Q: What does r2SCAN-D4//ωB97X-D3(BJ) give for gaseous W(CO)3(NH3) (name: amminetricarbonyltungsten) (remark: not checked against measurements)?
A: The VIE is 7.37 eV, the adiabatic ionization energy is 7.35 eV, the vertical electron affinity is 0.94 eV, the adiabatic electron affinity is 1.11 eV and the anion vertical electron detachment energy (VEDE) is 1.23 eV.

Q: What does B2GP-PLYP-D3(BJ)//ωB97X-D3(BJ) give for gaseous TaOCl3 (name: trichlorooxotantalum) (remark: not checked against measurements)?
A: The VIE is 12.26 eV, the adiabatic ionization energy is 11.57 eV, the vertical electron affinity is 1.05 eV, the adiabatic electron affinity is 1.46 eV and the anion vertical electron detachment energy (VEDE) is 2.02 eV.

Task: estimate the B2GP-PLYP-D3(BJ)//ωB97X-D3(BJ) result for gaseous CoH(CO)2 (name: dicarbonylhydridocobalt) (remark: not checked against measurements).
Answer: VIE 8.64 eV and vertical electron affinity 0.71 eV

Q: What does r2SCAN-D4//ωB97X-D3(BJ) give for gaseous InH(NH2) (name: amidohydridoindium) (remark: not checked against measurements)?
A: The VIE is 7.84 eV and the vertical electron affinity is 0.97 eV.

Q: What does r2SCAN-D4//ωB97X-D3(BJ) give for gaseous NFCl2 (name: dichlorofluoroamine) (remark: this method's mean absolute error is over its lab check's limit)?
A: The VIE is 10.84 eV.

Q: What does ωB97M-V//ωB97X-D3(BJ) give for gaseous AlH3(py) (name: trihydrido(pyridine)aluminium) (remark: not checked against measurements)?
A: The VIE is 9.47 eV, the adiabatic ionization energy is 8.33 eV, the vertical electron affinity is 0.38 eV, the adiabatic electron affinity is 0.82 eV and the anion vertical electron detachment energy (VEDE) is 1.08 eV.

Task: estimate the B2GP-PLYP-D3(BJ)//ωB97X-D3(BJ) result for gaseous Ga(NMe2)3 (name: tris(dimethylamido)gallium).
Answer: VIE 7.68 eV

Task: estimate the r2SCAN-D4//ωB97X-D3(BJ) result for gaseous WCl5(NHMe2) (name: pentachloro(dimethylamine)tungsten) (remark: not checked against measurements).
Answer: VIE 7.79 eV, adiabatic ionization energy 7.70 eV, vertical electron affinity 2.63 eV, adiabatic electron affinity 2.92 eV and anion vertical electron detachment energy (VEDE) 3.06 eV

Q: What does ωB97M-V//ωB97X-D3(BJ) give for gaseous PMe2 (name: dimethylphosphorus) (remark: not checked against measurements)?
A: The VIE is 7.98 eV, the adiabatic ionization energy is 7.76 eV, the vertical electron affinity is 0.51 eV, the adiabatic electron affinity is 0.60 eV and the anion vertical electron detachment energy (VEDE) is 0.63 eV.

Q: What does PBE0-D3(BJ)//ωB97X-D3(BJ) give for gaseous InF(NH2)2 (name: diamidofluoroindium) (remark: not checked against measurements)?
A: The VIE is 9.52 eV, the adiabatic ionization energy is 8.92 eV, the adiabatic electron affinity is 1.00 eV and the anion vertical electron detachment energy (VEDE) is 2.02 eV.

Q: What does B2GP-PLYP-D3(BJ)//ωB97X-D3(BJ) give for gaseous SiF(OSiH3) (name: fluoro(siloxo)silicon) (remark: not checked against measurements)?
A: The VIE is 10.20 eV, the adiabatic ionization energy is 9.37 eV, the adiabatic electron affinity is 0.19 eV and the anion vertical electron detachment energy (VEDE) is 0.50 eV.

Q: What does CCSD(T)//ωB97X-D3(BJ) give for gaseous MoOBr3 (name: tribromooxomolybdenum) (remark: not checked against measurements)?
A: The VIE is 8.47 eV, the adiabatic ionization energy is 8.31 eV, the vertical electron affinity is 2.67 eV, the adiabatic electron affinity is 3.19 eV and the anion vertical electron detachment energy (VEDE) is 3.45 eV.

Q: What does PBE0-D3(BJ)//ωB97X-D3(BJ) give for gaseous Al(tBu)2 (name: bis(tert-butyl)aluminium) (remark: not checked against measurements)?
A: The VIE is 6.51 eV, the vertical electron affinity is 0.63 eV, the adiabatic electron affinity is 0.99 eV and the anion vertical electron detachment energy (VEDE) is 1.23 eV.

Q: What does CCSD(T)//ωB97X-D3(BJ) give for gaseous CH2Br2 (name: dibromomethane)?
A: The VIE is 10.46 eV.

Q: What does r2SCAN-D4//ωB97X-D3(BJ) give for gaseous SiMe2(OMe) (name: methoxodimethylsilicon) (remark: not checked against measurements)?
A: The VIE is 7.25 eV, the adiabatic ionization energy is 6.08 eV, the vertical electron affinity is 0.18 eV, the adiabatic electron affinity is 0.78 eV and the anion vertical electron detachment energy (VEDE) is 1.36 eV.

Q: What does PBE0-D3(BJ)//ωB97X-D3(BJ) give for gaseous SiMe3(OtBu) (name: (tert-butoxy)trimethylsilane) (remark: not checked against measurements)?
A: The VIE is 9.15 eV and the adiabatic ionization energy is 8.80 eV.

Q: What does PBE0-D3(BJ)//ωB97X-D3(BJ) give for gaseous Nb(NtBu)(NEt2)3 (name: (tert-butylimido)tris(diethylamido)niobium (TBTDEN)) (remark: not checked against measurements)?
A: The VIE is 6.73 eV, the adiabatic ionization energy is 6.52 eV, the adiabatic electron affinity is -0.05 eV and the anion vertical electron detachment energy (VEDE) is 0.71 eV.

Task: estimate the r2SCAN-D4//ωB97X-D3(BJ) result for gaseous SnMe(OH)2 (name: dihydroxo(methyl)tin) (remark: not checked against measurements).
Answer: VIE 8.11 eV, adiabatic ionization energy 7.30 eV, vertical electron affinity 1.50 eV, adiabatic electron affinity 2.16 eV and anion vertical electron detachment energy (VEDE) 2.56 eV

Q: What does PBE0-D3(BJ)//ωB97X-D3(BJ) give for gaseous BH2(NHMe) (name: (methylamino)borane)?
A: The VIE is 10.17 eV.

Task: estimate the B2GP-PLYP-D3(BJ)//ωB97X-D3(BJ) result for gaseous GeH2(NMe3) (name: dihydrido(trimethylamine)germanium) (remark: not checked against measurements).
Answer: VIE 7.50 eV, adiabatic ionization energy 6.85 eV, adiabatic electron affinity (anion is a weakly bound complex of fragments) -0.06 eV and anion VDE (anion is a weakly bound complex of fragments) 1.19 eV

Task: estimate the PBE0-D3(BJ)//ωB97X-D3(BJ) result for gaseous Zr(MeCp)2Me (name: methylbis(methylcyclopentadienyl)zirconium) (remark: not checked against measurements).
Answer: VIE 5.55 eV, adiabatic ionization energy 5.54 eV and vertical electron affinity 0.00 eV

Q: What does PBE0-D3(BJ)//ωB97X-D3(BJ) give for gaseous TiCl(NH2)2 (name: diamidochlorotitanium) (remark: not checked against measurements)?
A: The VIE is 7.43 eV, the adiabatic ionization energy is 7.23 eV and the vertical electron affinity is 0.09 eV.

Task: estimate the r2SCAN-D4//ωB97X-D3(BJ) result for gaseous TiClBr2 (name: dibromochlorotitanium).
Answer: VIE 8.64 eV

Q: What does ωB97M-V//ωB97X-D3(BJ) give for gaseous GaMe3(NMe3) (name: trimethyl(trimethylamine)gallium) (remark: not checked against measurements)?
A: The VIE is 8.73 eV and the adiabatic ionization energy is 7.67 eV.